Formula, Space group, Functional, Remark, Result
MgCa₂AsP, Cmc2₁, r²SCAN + SOC, -, "intrinsic a-axis conductivity per unit relaxation time (σa/τ) at T = 900 K 0.00049 ×10¹⁸ per Ω m s; σb/τ (undoped, 900 K) 0.00012 ×10¹⁸ per Ω m s; c-axis electrical conductivity per relaxation time σ/τ of the undoped material at 900 K 0.00013 ×10¹⁸ per Ω m s"
Ag₂BaGeSe₄, I222, r²SCAN + SOC, "The undoped crystal's own electrons and holes change the coefficient by 10 μV/K or more up to 10¹⁸ per cm³ at 600 K and up to 10¹⁹ at 900 K, and the second set's often at heavier doping and lower temperature too. Those values hang on the gap, and on giving electrons and holes the same relaxation time. r2SCAN usually makes a gap too narrow. HSE06 gives these bands a gap of 0.93 eV", σ/τ at zero doping and T = 300 K 0.00027 ×10¹⁸ per Ω m s; σ/τ at zero doping and T = 600 K 0.046 ×10¹⁸ per Ω m s; σ/τ at zero doping and T = 900 K 0.33 ×10¹⁸ per Ω m s
ZnK₄As₂, R3̄m, r²SCAN + SOC, "The undoped crystal's own electrons and holes change the coefficient by 10 μV/K or more up to 10¹⁸ per cm³ at 900 K, and the second set's often at heavier doping and lower temperature too. Those values hang on the gap, and on giving electrons and holes the same relaxation time. r2SCAN usually makes a gap too narrow. HSE06 gives these bands a gap of 1.41 eV", intrinsic a-axis conductivity per unit relaxation time (σa/τ) at T = 900 K 0.012 ×10¹⁸ per Ω m s; c-axis electrical conductivity per relaxation time σ/τ of the undoped material at 900 K 0.014 ×10¹⁸ per Ω m s
ZnHgSe₂, Pmn2₁, r²SCAN + SOC, "The undoped crystal's own electrons and holes change the coefficient by 10 μV/K or more up to 10¹⁸ per cm³ at 600 K and up to 10¹⁹ at 900 K, and the second set's often at heavier doping and lower temperature too. Those values, of which some even have their sign reversed, hang on the gap, and on giving electrons and holes the same relaxation time. r2SCAN usually makes a gap too narrow. HSE06 gives these bands a gap of 0.81 eV", "intrinsic a-axis conductivity per unit relaxation time (σa/τ) at T = 300 K 0.0030 ×10¹⁸ per Ω m s; intrinsic a-axis conductivity per unit relaxation time (σa/τ) at T = 600 K 0.17 ×10¹⁸ per Ω m s; intrinsic a-axis conductivity per unit relaxation time (σa/τ) at T = 900 K 0.76 ×10¹⁸ per Ω m s; σb/τ (undoped, 300 K) 0.0017 ×10¹⁸ per Ω m s; σb/τ (undoped, 600 K) 0.11 ×10¹⁸ per Ω m s; σb/τ (undoped, 900 K) 0.54 ×10¹⁸ per Ω m s"
PtS4F, P-1, r²SCAN + SOC, -, σ/τ at zero doping and T = 900 K 8.5e-05 ×10¹⁸ per Ω m s
IrLaGe₃, I4mm, HSE06 + SOC, -, σ/τ at zero doping and T = 300 K 300 ×10¹⁸ per Ω m s; σ/τ at zero doping and T = 600 K 300 ×10¹⁸ per Ω m s; σ/τ at zero doping and T = 900 K 300 ×10¹⁸ per Ω m s
MgCuYTe₃, P2₁/m, r²SCAN + SOC, "The undoped crystal's own electrons and holes change the coefficient by 10 μV/K or more up to 10¹⁸ per cm³ at 600 K and up to 10¹⁹ at 900 K, and the second set's often at heavier doping and lower temperature too. Those values hang on the gap, and on giving electrons and holes the same relaxation time. r2SCAN usually makes a gap too narrow. HSE06 gives these bands a gap of 0.88 eV", intrinsic σ/τ along the most conductive axis at 300 K 0.00013 ×10¹⁸ per Ω m s; intrinsic σ/τ along the most conductive axis at 600 K 0.053 ×10¹⁸ per Ω m s; intrinsic σ/τ along the most conductive axis at 900 K 0.51 ×10¹⁸ per Ω m s; second-highest principal conductivity over scattering time at 300 K without doping 6e-05 ×10¹⁸ per Ω m s; second-highest principal conductivity over scattering time at 600 K without doping 0.025 ×10¹⁸ per Ω m s; second-highest principal conductivity over scattering time at 900 K without doping 0.23 ×10¹⁸ per Ω m s
BaAg2SiTe3S, Cm, HSE06 + SOC, -, σ/τ at zero doping and T = 600 K 1.1e-05 ×10¹⁸ per Ω m s; σ/τ at zero doping and T = 900 K 0.0014 ×10¹⁸ per Ω m s
Bi₂TbLi₃, P3̄m1, r²SCAN + SOC, "The undoped crystal's own electrons and holes change the coefficient by 10 μV/K or more up to 10²⁰ per cm³ at 300 K, up to 10²⁰ at 600 K and up to 10²⁰ at 900 K, and the second set's often at heavier doping and lower temperature too. Those values, of which some even have their sign reversed, hang on the overlap, and on giving electrons and holes the same relaxation time. r2SCAN can close a real gap. In the DFT code and without spin-orbit coupling, HSE06 gives these bands a gap of 0.02 eV", intrinsic a-axis conductivity per unit relaxation time (σa/τ) at T = 300 K 30 ×10¹⁸ per Ω m s; intrinsic a-axis conductivity per unit relaxation time (σa/τ) at T = 600 K 33 ×10¹⁸ per Ω m s; intrinsic a-axis conductivity per unit relaxation time (σa/τ) at T = 900 K 39 ×10¹⁸ per Ω m s; c-axis electrical conductivity per relaxation time σ/τ of the undoped material at 300 K 32 ×10¹⁸ per Ω m s; c-axis electrical conductivity per relaxation time σ/τ of the undoped material at 600 K 33 ×10¹⁸ per Ω m s; c-axis electrical conductivity per relaxation time σ/τ of the undoped material at 900 K 35 ×10¹⁸ per Ω m s
SnMgCa, Pnma, r²SCAN + SOC, "The undoped crystal's own electrons and holes change the coefficient by 10 μV/K or more up to 10²⁰ per cm³ at 300 K, up to 10²⁰ at 600 K and up to 10²⁰ at 900 K, and the second set's often at heavier doping and lower temperature too. Those values, of which some even have their sign reversed, hang on the overlap, and on giving electrons and holes the same relaxation time. r2SCAN can close a real gap. HSE06 gives these bands no gap", "intrinsic a-axis conductivity per unit relaxation time (σa/τ) at T = 300 K 7.1 ×10¹⁸ per Ω m s; intrinsic a-axis conductivity per unit relaxation time (σa/τ) at T = 600 K 9.3 ×10¹⁸ per Ω m s; intrinsic a-axis conductivity per unit relaxation time (σa/τ) at T = 900 K 13 ×10¹⁸ per Ω m s; σb/τ (undoped, 300 K) 5.2 ×10¹⁸ per Ω m s; σb/τ (undoped, 600 K) 8.9 ×10¹⁸ per Ω m s; σb/τ (undoped, 900 K) 15 ×10¹⁸ per Ω m s"
SVPO, C2/m, r²SCAN + SOC, "The holes are so heavy that they may hop rather than move in bands, which the calculation assumes", "intrinsic σ/τ along the most conductive axis at 900 K 0.00013 ×10¹⁸ per Ω m s; second-highest principal conductivity over scattering time at 900 K without doping 2.8e-05 ×10¹⁸ per Ω m s; σ3/τ (undoped, 900 K) 2.3e-05 ×10¹⁸ per Ω m s"
BiMgSrF, P4/nmm, HSE06 + SOC, -, intrinsic a-axis conductivity per unit relaxation time (σa/τ) at T = 600 K 0.0032 ×10¹⁸ per Ω m s; intrinsic a-axis conductivity per unit relaxation time (σa/τ) at T = 900 K 0.071 ×10¹⁸ per Ω m s; c-axis electrical conductivity per relaxation time σ/τ of the undoped material at 600 K 0.00041 ×10¹⁸ per Ω m s; c-axis electrical conductivity per relaxation time σ/τ of the undoped material at 900 K 0.010 ×10¹⁸ per Ω m s
ZnCd₂Te₃, Cc, HSE06 + SOC, -, σ/τ at zero doping and T = 900 K 0.00044 ×10¹⁸ per Ω m s
PdMg₂O₄, Imma, r²SCAN + SOC, "The undoped crystal's own electrons and holes change the coefficient by 10 μV/K or more up to 10¹⁹ per cm³ at 900 K, and the second set's often at heavier doping and lower temperature too. Those values hang on the gap, and on giving electrons and holes the same relaxation time. r2SCAN usually makes a gap too narrow. HSE06 gives these bands a gap of 2.47 eV", "intrinsic a-axis conductivity per unit relaxation time (σa/τ) at T = 600 K 0.00045 ×10¹⁸ per Ω m s; intrinsic a-axis conductivity per unit relaxation time (σa/τ) at T = 900 K 0.027 ×10¹⁸ per Ω m s; σb/τ (undoped, 600 K) 0.00035 ×10¹⁸ per Ω m s; σb/τ (undoped, 900 K) 0.020 ×10¹⁸ per Ω m s; c-axis electrical conductivity per relaxation time σ/τ of the undoped material at 600 K 0.00030 ×10¹⁸ per Ω m s; c-axis electrical conductivity per relaxation time σ/τ of the undoped material at 900 K 0.016 ×10¹⁸ per Ω m s"
RhSbP, P2₁/c, r²SCAN + SOC, "The undoped crystal's own electrons and holes change the coefficient by 10 μV/K or more up to 10¹⁸ per cm³ at 600 K and up to 10¹⁹ at 900 K, and the second set's often at heavier doping and lower temperature too. Those values hang on the gap, and on giving electrons and holes the same relaxation time. r2SCAN usually makes a gap too narrow. HSE06 gives these bands a gap of 0.71 eV", "σ3/τ (undoped, 300 K) 0.00011 ×10¹⁸ per Ω m s; σ3/τ (undoped, 600 K) 0.052 ×10¹⁸ per Ω m s; σ3/τ (undoped, 900 K) 0.61 ×10¹⁸ per Ω m s"
Cu₂La₂O₂TeSe, P4mm, r²SCAN + SOC, -, intrinsic a-axis conductivity per unit relaxation time (σa/τ) at T = 900 K 0.00077 ×10¹⁸ per Ω m s; c-axis electrical conductivity per relaxation time σ/τ of the undoped material at 900 K 9.5e-05 ×10¹⁸ per Ω m s
Sc₄C₃, I4̄3d, HSE06 + SOC, -, σ/τ at zero doping and T = 600 K 0.00047 ×10¹⁸ per Ω m s; σ/τ at zero doping and T = 900 K 0.026 ×10¹⁸ per Ω m s
NiZr₂P₂, P6₃/mmc, HSE06 + SOC, -, intrinsic a-axis conductivity per unit relaxation time (σa/τ) at T = 300 K 140 ×10¹⁸ per Ω m s; intrinsic a-axis conductivity per unit relaxation time (σa/τ) at T = 600 K 140 ×10¹⁸ per Ω m s; intrinsic a-axis conductivity per unit relaxation time (σa/τ) at T = 900 K 150 ×10¹⁸ per Ω m s; c-axis electrical conductivity per relaxation time σ/τ of the undoped material at 300 K 130 ×10¹⁸ per Ω m s; c-axis electrical conductivity per relaxation time σ/τ of the undoped material at 600 K 130 ×10¹⁸ per Ω m s; c-axis electrical conductivity per relaxation time σ/τ of the undoped material at 900 K 140 ×10¹⁸ per Ω m s
Be₅Pt, F4̄3m, r²SCAN + SOC, "The undoped crystal's own electrons and holes change the coefficient by 10 μV/K or more up to 10¹⁹ per cm³ at 300 K, up to 10²⁰ at 600 K and up to 10²⁰ at 900 K, and the second set's often at heavier doping and lower temperature too. Those values hang on the gap, and on giving electrons and holes the same relaxation time. HSE06 gives these bands a gap of 0.31 eV", σ/τ at zero doping and T = 300 K 1.1 ×10¹⁸ per Ω m s; σ/τ at zero doping and T = 600 K 7.9 ×10¹⁸ per Ω m s; σ/τ at zero doping and T = 900 K 19 ×10¹⁸ per Ω m s
BiPd2O4, P-1, HSE06 + SOC, -, σ/τ at zero doping and T = 300 K 0.00042 ×10¹⁸ per Ω m s; σ/τ at zero doping and T = 600 K 0.15 ×10¹⁸ per Ω m s; σ/τ at zero doping and T = 900 K 1.2 ×10¹⁸ per Ω m s
Ga₄YLi, P6̄m2, HSE06 + SOC, -, intrinsic a-axis conductivity per unit relaxation time (σa/τ) at T = 300 K 80 ×10¹⁸ per Ω m s; intrinsic a-axis conductivity per unit relaxation time (σa/τ) at T = 600 K 83 ×10¹⁸ per Ω m s; intrinsic a-axis conductivity per unit relaxation time (σa/τ) at T = 900 K 88 ×10¹⁸ per Ω m s; c-axis electrical conductivity per relaxation time σ/τ of the undoped material at 300 K 57 ×10¹⁸ per Ω m s; c-axis electrical conductivity per relaxation time σ/τ of the undoped material at 600 K 58 ×10¹⁸ per Ω m s; c-axis electrical conductivity per relaxation time σ/τ of the undoped material at 900 K 61 ×10¹⁸ per Ω m s
silver tetrachloroaurate, C2/c, HSE06 + SOC, -, "intrinsic σ/τ along the most conductive axis at 900 K 0.00011 ×10¹⁸ per Ω m s; second-highest principal conductivity over scattering time at 900 K without doping 9.2e-05 ×10¹⁸ per Ω m s; σ3/τ (undoped, 900 K) 4.5e-05 ×10¹⁸ per Ω m s"
ε-indium(II) selenide, -, r²SCAN + SOC, "The undoped crystal's own electrons and holes change the coefficient by 10 μV/K or more up to 10¹⁸ per cm³ at 900 K, and the second set's often at heavier doping and lower temperature too. Those values hang on the gap, and on giving electrons and holes the same relaxation time. r2SCAN usually makes a gap too narrow. HSE06 gives these bands a gap of 1.13 eV", intrinsic a-axis conductivity per unit relaxation time (σa/τ) at T = 600 K 0.00083 ×10¹⁸ per Ω m s; intrinsic a-axis conductivity per unit relaxation time (σa/τ) at T = 900 K 0.021 ×10¹⁸ per Ω m s; c-axis electrical conductivity per relaxation time σ/τ of the undoped material at 600 K 0.0019 ×10¹⁸ per Ω m s; c-axis electrical conductivity per relaxation time σ/τ of the undoped material at 900 K 0.044 ×10¹⁸ per Ω m s
CdCuAgSiS₄, I4̄, r²SCAN + SOC, "The undoped crystal's own electrons and holes change the coefficient by 10 μV/K or more up to 10¹⁸ per cm³ at 900 K, and the second set's often at heavier doping and lower temperature too. Those values hang on the gap, and on giving electrons and holes the same relaxation time. r2SCAN usually makes a gap too narrow. HSE06 gives these bands a gap of 2.10 eV", intrinsic a-axis conductivity per unit relaxation time (σa/τ) at T = 900 K 0.0049 ×10¹⁸ per Ω m s; c-axis electrical conductivity per relaxation time σ/τ of the undoped material at 900 K 0.0036 ×10¹⁸ per Ω m s
AuGeAs, C2, r²SCAN + SOC, "The undoped crystal's own electrons and holes change the coefficient by 10 μV/K or more up to 10¹⁹ per cm³ at 600 K and up to 10²⁰ at 900 K, and the second set's often at heavier doping and lower temperature too. Those values hang on the gap, and on giving electrons and holes the same relaxation time. r2SCAN usually makes a gap too narrow. HSE06 gives these bands a gap of 0.46 eV", intrinsic σ/τ along the most conductive axis at 300 K 0.020 ×10¹⁸ per Ω m s; intrinsic σ/τ along the most conductive axis at 600 K 0.92 ×10¹⁸ per Ω m s; intrinsic σ/τ along the most conductive axis at 900 K 4.7 ×10¹⁸ per Ω m s; second-highest principal conductivity over scattering time at 300 K without doping 0.013 ×10¹⁸ per Ω m s; second-highest principal conductivity over scattering time at 600 K without doping 0.55 ×10¹⁸ per Ω m s; second-highest principal conductivity over scattering time at 900 K without doping 2.7 ×10¹⁸ per Ω m s
Hg3TeS2, Cc, r²SCAN + SOC, "The undoped crystal's own electrons and holes change the coefficient by 10 μV/K or more up to 10¹⁹ per cm³ at 300 K, up to 10²⁰ at 600 K and up to 10²⁰ at 900 K, and the second set's often at heavier doping and lower temperature too. Those values, of which some even have their sign reversed, hang on the gap, and on giving electrons and holes the same relaxation time. r2SCAN usually makes a gap too narrow", σ/τ at zero doping and T = 300 K 0.72 ×10¹⁸ per Ω m s; σ/τ at zero doping and T = 600 K 2.0 ×10¹⁸ per Ω m s; σ/τ at zero doping and T = 900 K 3.6 ×10¹⁸ per Ω m s
monoclinic GaTe, C2/m, r²SCAN + SOC, -, σ/τ at zero doping and T = 600 K 2.9e-05 ×10¹⁸ per Ω m s; σ/τ at zero doping and T = 900 K 0.0034 ×10¹⁸ per Ω m s
SnP₂Se₃S₃, R3, HSE06 + SOC, -, σ/τ at zero doping and T = 900 K 0.00083 ×10¹⁸ per Ω m s
ScCuSeS, C2/m, r²SCAN + SOC, "The undoped crystal's own electrons and holes change the coefficient by 10 μV/K or more up to 10¹⁸ per cm³ at 900 K, and the second set's often at heavier doping and lower temperature too. Those values hang on the gap, and on giving electrons and holes the same relaxation time. r2SCAN usually makes a gap too narrow. HSE06 gives these bands a gap of 1.63 eV", σ/τ at zero doping and T = 600 K 0.00060 ×10¹⁸ per Ω m s; σ/τ at zero doping and T = 900 K 0.026 ×10¹⁸ per Ω m s
cubic cesium lead trichloride, -, r²SCAN + SOC, -, σ/τ at zero doping and T = 600 K 5.2e-05 ×10¹⁸ per Ω m s; σ/τ at zero doping and T = 900 K 0.0030 ×10¹⁸ per Ω m s
NbS₄, C2/c, r²SCAN + SOC, "The undoped crystal's own electrons and holes change the coefficient by 10 μV/K or more up to 10¹⁸ per cm³ at 900 K, and the second set's often at heavier doping and lower temperature too. Those values hang on the gap, and on giving electrons and holes the same relaxation time. r2SCAN usually makes a gap too narrow", "intrinsic σ/τ along the most conductive axis at 600 K 0.00054 ×10¹⁸ per Ω m s; intrinsic σ/τ along the most conductive axis at 900 K 0.036 ×10¹⁸ per Ω m s; second-highest principal conductivity over scattering time at 600 K without doping 0.00040 ×10¹⁸ per Ω m s; second-highest principal conductivity over scattering time at 900 K without doping 0.020 ×10¹⁸ per Ω m s; σ3/τ (undoped, 600 K) 6.5e-05 ×10¹⁸ per Ω m s; σ3/τ (undoped, 900 K) 0.0041 ×10¹⁸ per Ω m s"
SrBiO3, C2/m, r²SCAN + SOC, "The undoped crystal's own electrons and holes change the coefficient by 10 μV/K or more up to 10¹⁸ per cm³ at 600 K and up to 10¹⁹ at 900 K, and the second set's often at heavier doping and lower temperature too. Those values, of which some even have their sign reversed, hang on the gap, and on giving electrons and holes the same relaxation time. r2SCAN usually makes a gap too narrow. HSE06 gives these bands a gap of 0.97 eV", intrinsic σ/τ along the most conductive axis at 300 K 0.00011 ×10¹⁸ per Ω m s; intrinsic σ/τ along the most conductive axis at 600 K 0.063 ×10¹⁸ per Ω m s; intrinsic σ/τ along the most conductive axis at 900 K 0.63 ×10¹⁸ per Ω m s; second-highest principal conductivity over scattering time at 300 K without doping 7.4e-05 ×10¹⁸ per Ω m s; second-highest principal conductivity over scattering time at 600 K without doping 0.042 ×10¹⁸ per Ω m s; second-highest principal conductivity over scattering time at 900 K without doping 0.45 ×10¹⁸ per Ω m s